{"formula": "amorphous InGaZnO_x (In/Ga/Zn molar ratio 1/3/2)", "case": "Ga atom (bonded to 5 O; 3.46 Å from the defect) at interstitial H (charge -1; as a hydroxyl; nearest metals Zn at 2.3 Å, Ga at 2.4 Å, Ga at 2.4 Å, In at 2.8 Å and In at 3.2 Å)", "xc": "HSE06 on r2SCAN geometries", "remark": "such values missed their lab check; a learned potential made the glass; metals trap two of the electrons, and in HSE06 such forms are almost never as stable as charge +1; includes a lasting rearrangement of the glass", "quadrupole coupling C_Q of ⁷¹Ga [MHz]": 10.1}